{"compound": "MgZn3S2Se2", "space_group": "R3m, No. 160", "system": "-1% [0001] uniaxial strain", "method": "DFT-PBEsol", "computed bandgap [eV]": 1.47}
{"compound": "Li3Ta2NbO9", "space_group": "Cmmm, No. 65", "method": "DFT-HSE06", "computed bandgap [eV]": 3.51}
{"compound": "AlGaSb2O8", "space_group": "P2, No. 3", "method": "AK13", "average electronic part of the relative permittivity": 3.767, "direction-averaged n(0)": 1.941}
{"compound": "BaLa2ZnSe5", "space_group": "I4/mcm, No. 140", "method": "PET-MAD-S 1.6 (machine-learned potential)", "remark": "without LO-TO splitting", "highest Γ-point phonon frequency [cm^-1]": 254}